Computed values

[rev-vdW-DF2] the reaction Ir(acac)(CO)2(g) + 3 NH3(g) → Ir(s) + 3 HCN(g) + 4 CO(g) + 13/2 H2(g), acac: acetylacetonate (remark: this method missed its lab check, putting depositions too far uphill): electronic energy change of the reaction, ΔE = 10.90 eV, reaction free energy at 200 °C with each gas at 1 bar = 2.93 eV, reaction free energy at 300 °C with each gas at 1 bar = 1.63 eV, reaction free energy at 400 °C with each gas at 1 bar = 0.32 eV